Calculated properties

vdW-DF-C09 gives FePd2Ni [P2/m] (at 8 GPa) an average volume per atom of 12.6 A^3/atom.
vdW-DF-C09 gives trigonal Cd3 Se1 Te2 [P-3m1] an average volume per atom of 25.8 A^3/atom.
PET-OMAD-S (machine-learned potential) gives La2CuSn6 [Amm2] (+1% biaxial strain in the (001) plane) an average volume per atom of 26.5 A^3/atom.
r²SCAN gives monoclinic Cu2 Hf2 In2 S1 Se5 [Pm] (+1.5% [100] uniaxial strain) an average volume per atom of 24.2 A^3/atom.
GGA-PBEsol predicts that orthorhombic Sb3 Sc4 Se1 [Cmmm] has an average volume per atom of 23.3 A^3/atom.
GGA-PBEsol predicts that tetragonal Al1 Y2 Zn1 [P4/mmm] has an average volume per atom of 22.3 A^3/atom.
r²SCAN gives tetragonal Cu1 P2 Si1 [I-42d] (-2.4% [100] uniaxial strain) an average volume per atom of 17.6 A^3/atom.
TM gives cubic Ag3 V1 [Pm-3m] an average volume per atom of 16.8 A^3/atom.